| Compound | Space group | Theory | Remark | Energy of mixing from Ti4GaAl3 and Zr4GaAl3 in the Pmmm structure [meV/atom] |
|---|---|---|---|---|
| Al3GaTi2Zr2 | P2/m, #10 | AM05 | doubtful: it includes the strain energy of another functional's geometry | 35.96 |